Task: estimate the GGA-PBEsol result for the band of the antisymmetric Hf-O stretch of OH bonded to two Hf (3 modes per cell) at the reacting site before the step O-H* + (O)2HfCl2* → (O)3HfCl* + HCl (earlier: HfCl4 binds at O-H and loses Cl as HCl, then the grafted group loses Cl as HCl to another O-H; one surface proton had also moved) on hydroxylated (001) surface of monoclinic HfO2 with 7.6 bridging OH groups per nm² (supercell cross-section 1.1 nm²) (remark: such values missed their lab check in r2SCAN+rVV10; less sure, as it couples to atoms that were held).
Answer: intensity-weighted average harmonic wavenumber 528 cm^-1

Q: What does optB86b-vdW give for a bilayer of α-In2Se3-type Al2Te3 (fourfold side down) midway between AbBcA BaAcB and AbBcA CbBaC stacking (stacking notation starts at the bottom, capitals mark anions) (remark: not checked against measurements; rough, as the gap is nearly or fully closed; sensitive to the choice of valence shells)?
A: The stacking energy relative to AbBcA BaAcB is 20.72 meV per unit cell and the interlayer spacing d (between the facing atomic planes) is 3.572 Å.

Q: What does ωB97M-V//ωB97X-D3(BJ) give for the protonolysis reaction SiCl(CH3)3(g) + CH3CH2OH(g) → SiCl(CH3)2(OCH2CH3)(g) + CH4(g)?
A: The Eckart transmission coefficient for the highest-energy transition state at 100 °C is 2.4, the Eckart transmission coefficient for the highest-energy transition state at 200 °C is 1.7, the Eckart transmission coefficient for the highest-energy transition state at 300 °C is 1.4 and the Eckart transmission coefficient for the highest-energy transition state at 400 °C is 1.3.

Q: What does PBE0-D3(BJ)/SMD//B3LYP-D4 give for the aqueous cleavage of the Si-O bond of Si(OH)3-OPO(OH)2 (a cluster model of phosphosilicate glass) by OH⁻ with N(CH3)4⁺ (associative reaction path, 1 M etchant as a preformed complex, 3 added explicit waters) (remark: this method missed its lab check)?
A: The Gibbs energy of activation at 25 °C taken as the largest increase from the reactants or any preceding minimum is 55.8 kJ/mol and the base-10 logarithm of the per-bond Eyring rate in s⁻¹ at 25 °C and a pre-associated etchant concentration of 1 mol L⁻¹ is 3.0.

Task: estimate the RPBE result for CaNiIn4 (Cmcm) (remark: not checked against measurements).
Answer: EPC constant λ 0.341, λtr (∥ a) 0.325, transport electron-phonon coupling constant λtr along b 0.341, transport electron-phonon coupling strength λtr for current along c 0.341 and ω_log 9.43 meV

Q: What does PBE0-D3(BJ)/SMD//B3LYP-D4 give for the breaking of the silicon-silicon bond in Si(OH)3-SiF3 (a molecular model of silicon) by the F⁻ ion in water (3 additional explicit H₂O, etchant at 1 mol L⁻¹, associative reaction path) (remark: this method missed its lab check)?
A: The free energy of the product complex with respect to the isolated reactants at 25 °C is -74.3 kJ/mol.

Q: What does r²SCAN+rVV10 give for an O vacancy near the interface of SiO2 on both polar faces of 4H-SiC (3.1 Å into the amorphous SiO2 from interface 1, the Si face, (0001), of 4H-SiC against SiO2, total charge 0, reaction: Si-Si + a free H atom → Si• + H-Si, or a bridge of H) (remark: one path at one site in one model; the reactants have a lower arrangement; not checked against measurements)?
A: The Ea (forward) is 0.69 eV and the reaction energy is -1.24 eV.

Q: What does r²SCAN give for an O atom (neighbours Ga at 1.85 Å (which has 4 O), Ga at 1.85 Å (4 O), Ga at 1.97 Å (5 O); 2.5 Å from the defect) at an O vacancy (charge 0; the missing O was bonded to 3 Ga; nearest metals Ga at 1.5 Å, Ga at 2.0 Å, Ga at 2.1 Å, In at 3.5 Å and Ga at 3.7 Å) in amorphous In-Ga mixed oxide with a molar In-to-Ga ratio of 1:5 (remark: not checked against measurements; a learned potential made the glass; with the core hole its sign may differ)?
A: The initial-state oxygen 1s core-electron binding energy minus its mean value in the film without defects is 0.44 eV and the initial-state ΔBE(O 1s) vs. the same atom without the defect is 0.56 eV.

Q: What does RPBE//rev-vdW-DF2 give for CHOH on Ir(111) in the presence of preadsorbed EtCp (1.9 ligands/nm²) (cell cross-section 1.61 nm^2) (remark: the same calculation in rev-vdW-DF2 missed its lab check on clean surfaces; the clean surface's cell may differ in width)?
A: The adsorption energy difference from the bare surface (positive if weaker) is 0.23 eV.

Q: What does r²SCAN give for the Li-S pair (Li_Al–S_N) in AlN (charge -1, atom: S with 1 Li at 2.18 Å and 3 Al at 2.18 to 2.21 Å, part of the defect)?
A: The ground-state Bader charge of S is -1.63 e.

Task: estimate the GGA-PBEsol result for perovskite CaTiO3 with 2 Bi for Ca and 2 Sc for Ti in 8 formula units (one quasi-random cell, stress-free, space group P1) (remark: not checked against measurements).
Answer: lowest zone-centre optical mode frequency (40-atom cell, LO–TO splitting neglected) 67 cm^-1 and frequency of the highest zone-center optical mode (40 atoms per cell, no LO/TO splitting) 771 cm^-1

Task: estimate the TASK result for defect complex V_O + 2 H near the heterointerface of an amorphous ZrO2 film on amorphous Al2O3 (0.1 Å deep in a-Al2O3, measured from interface 1) (remark: one site in one model; shallow levels aren't counted; the passivant doesn't stay bonded at the defect; the defect moves or rebonds away from this site; its depth differs with its charge).
Answer: stable charge state at the VBM of amorphous ZrO2 4 e and stable charge state at the CBM of amorphous ZrO2 0.00 e